First-principles data

Crystal & Space group & Case & Method & Result \\
\hline
ZrCuF₆ & #225 & fixed ZrAuF₆ cell & MVS & magnetic moment 0.12 μ_B/atom \\
Mg2C & Fm-3m & - & DFT-r2SCAN & CBM effective mass 0.27 mₑ \\
CdIrF₆ & #148 & fixed HgIrF₆ cell & r2SCAN+D3(BJ) & calculated electronic band gap 0.47 eV \\
Ca2LaInCu2Se6 & Pm & - & DFT-HSE06 & mean distance between the indium site and the 6 closest atoms 2.798 angstrom \\